Simulation summary

Task: estimate the rev-vdW-DF2//r2SCAN+rVV10 result for an inhibitor layer of (dimethylamino)dimethyl(octyl)silane (bound by SiMe2(nOct)(NMe2) → SiC12H28N* + ½ H2) on bare Cu(111) (1.48 nm² cell) (remark: r2SCAN+rVV10 missed its lab check on layers' densities and losses).
Answer: saturation coverage (until sites run out or further molecules gain over 0.6 eV less than the first) 1.3 molecules per nm²

Task: estimate the LAK on r2SCAN geometries result for an O atom (bonded to 3 In and 1 Ga; 3.47 Å from the defect) at an O vacancy (charge +2; the missing O was bonded to 3 In and 1 Ga; nearest metals Ga at 2.1 Å, In at 2.5 Å, In at 2.5 Å, In at 2.6 Å and Zn at 2.8 Å) in a-InGaZnO (In:Ga:Zn = 4:1:1) (remark: such values missed their lab check; a learned potential made the glass; the sign means little, as η is near 1).
Answer: quadrupole coupling C_Q of ¹⁷O -1.82 MHz

Task: estimate the DFT (LDA) result for B-substituted wurtzite Al₀.₆₇Sc₀.₃₃N (16.7% cation-site substitution) ((0001) film, equibiaxial strain +2%, one SQS realization (Al₂₄Sc₁₆B₈N₄₈), lowest unconstrained path found for polarization switching in 48 f.u.) (remark: not checked against measurements).
Answer: switching barrier 56.3 meV per formula unit

Q: What does r2SCAN + Landauer transport give for Σ3 (111)[1-10] symmetric tilt grain boundary of CsCl-structured RuAl with substitutional P on Al sites (solute coverage of 1.62 nm⁻²) (remark: this method missed its lab check on pure metals' clean boundaries; may not be converged)?
A: The specific resistance added to the clean boundary's is -0.15 fΩ m², the specific resistance is 1.35 fΩ m², the mean electron reflection probability is 65.2 % and the Landauer conductance per area is 0.4827 ×10¹⁵ S/m².

Task: estimate the r2SCAN on r2SCAN+rVV10 geometries result for intact adsorbed imidazole on bare Ru(0001) (coverage 0.99 per nm²).
Answer: work function with the adsorbate 4.02 eV

Task: estimate the ωB97M(2)//PBE0-D3(BJ) result for the gas-phase reaction SiBr2I2 → SiBr2 + I2 (remark: not checked against measurements).
Answer: reaction enthalpy at 298 K 278.6 kJ/mol

Q: What does PBE0-D3(BJ)//ωB97X-D3(BJ) give for the gas-phase dissociation TiEtCl2 → TiCl2 + C2H5 (remark: not checked against measurements)?
A: The bond dissociation energy at 0 K is 2.32 eV.

Task: estimate the DFT-HSE06 result for interstitial H in amorphous In-Ga-Zn oxide (In:Ga:Zn = 1:4:1) (174-atom sample no. 3, Fermi level at the conduction band minimum, against ½H2) (remark: a learned potential made the glass; not checked against measurements).
Answer: formation energy at the most stable site (charge +1) -0.38 eV and formation energy at the most stable site (charge -1, counting only the hydride at -1) 0.13 eV

Task: estimate the optB88-vdW//rev-vdW-DF2 result for (CH₃)₃CNH₂(ads) on nitrogen-terminated ε-TaN(10-11) (remark: the same calculation in rev-vdW-DF2 missed its lab check on binding energies).
Answer: harmonic free energy of adsorption at 10 Pa (200 °C) -0.73 eV, harmonic free energy of adsorption at 10 Pa (300 °C) -0.46 eV and harmonic free energy of adsorption at 10 Pa (400 °C) -0.20 eV

Task: estimate the DFT-PBEsol result for monoclinic (P21/c) HfO2 with Al on 6.25% of the cation sites and P on 6.25% of the cation sites (stress-free, one quasi-random Hf28Al2P2O64 cell) (remark: not checked against measurements).
Answer: shortest edge of the pseudocubic cell 5.111 Å, middle edge of the pseudocubic cell 5.132 Å and longest edge of the pseudocubic cell 5.304 Å

Task: estimate the rev-vdW-DF2 result for the reaction CCCCC* → CCC* + C2* on Si-terminated MnP-type RhSi(011) (axes b < a < c) (remark: this method missed its lab check; a much lower path may exist).
Answer: activation barrier from the adsorbed reactant 1.77 eV

Q: What does HSE06-D3(BJ)//r2SCAN+rVV10 give for the reaction Cl* + H* → HCl(g) (recombinative desorption) at two neighbouring rebonded atoms at a step's foot (Si-Cl and Si-H) on otherwise clean Si(001)-2×1 with rebonded SB steps (4.73 nm² cell) (remark: not checked against measurements; a structure isn't fully relaxed; other bonds change too; the steps were kept buckled, though a level form with spins is lower in some methods)?
A: The reaction energy (to the separated products) is 3.08 eV.

Task: estimate the r2SCAN on HSE06 geometries result for Al on Si's site next to interstitial Cu in α-quartz SiO2 (P3221) (charge -1, spin 1/2, about C2 symmetry, nucleus: O with 2 Si at 1.59 to 1.65 Å, 3.54 Å from the atom with the most spin, mean of 2 alike) (remark: this charge is never the stable one; in a test radical the isotropic part was over 25% off the all-electron value).
Answer: isotropic ¹⁷O hyperfine coupling a -11.2 MHz and axial ¹⁷O hyperfine coupling b (A∥ = a + 2b) -1.99 MHz

Task: estimate the PBE0-D3(BJ) result for gaseous BMe3(NHMe2).
Answer: B-C distance (centre to ligand) 1.621 Å, B-N distance (centre to ligand) 1.688 Å, intrinsic atomic orbital charge on the central B 0.18 e and Bader charge on the central B 1.95 e

Q: What does harmonic transition-state theory on rev-vdW-DF2 give for the elementary step *SiCl + *H → *HCl + *Si on the Ni-terminated (100) surface of δ-phase Ni₂Si (b < a < c setting) (remark: this method missed its lab check on barriers; the surface itself rearranges)?
A: The log10 of the backward rate constant in s⁻¹ (300 °C, per site at unit coverages) is 9.4.

Q: What does PBE0-D3(BJ)//ωB97X-D3(BJ) give for gaseous MoF5(NH2) (name: amidopentafluoromolybdenum) (remark: not checked against measurements)?
A: The vertical ionization energy is 11.56 eV, the adiabatic ionization energy is 10.23 eV, the vertical electron affinity is 2.75 eV, the adiabatic electron affinity is 3.50 eV and the anion vertical detachment energy is 3.94 eV.